[DFT (LDA)] CuGeO2 (P4/nmm) (remark: doubtful: it includes the strain energy of another functional's geometry): formation energy = -0.97 eV/atom
[MACE-MPA-0 (machine-learned potential)] lithium cobalt boride (LiCo6B4) (P-6m2): formation energy = -0.19 eV/atom